compound	symmetry	case	method	remark	result
NiSO4	Cmcm	neutral Ni interstitial, 36-atom cell, from the pure elements	r2SCAN+rVV10	not the ground state; doubtful: it includes the strain energy of another functional's geometry	formation energy E_f 3.1 eV
monoclinic Au6In2Sn	C2/m	(100) face, 8.7 Å film	GGA-PBEsol	-	mean nearest-neighbor separation 2.763 Å; slab thickness between the outermost nuclei 7.481 Å; shortest interatomic distance 2.706 Å
trigonal Al3CoSc3Sn2	P31m	neutral tin on the scandium site, 27-atom cell, from the pure elements	GGA-PBEsol	-	formation energy E_f 2.4 eV
monoclinic CaGa4O7	C2/c	sulfur incorporated on the oxygen sublattice (site 1 of 4), 1 in 14	HSE	doubtful: it includes the strain energy of another functional's geometry	substitutional energy 3.0 eV